Calculated properties

crystal & space group & method & result \\
\hline
Li4Ag4In & P-3m1, No. 164 & r²SCAN & D_calc 6.49 g/cc; E_compound − E_competing phases 34 meV atom⁻¹; E_coh 2.43 eV per atom; D(E_F) 0.31 per eV per atom \\
Zn2PtO4 & Imma & r²SCAN & D_calc 8.26 g/cc; E_compound − E_competing phases 13 meV atom⁻¹; E_coh 4.05 eV per atom \\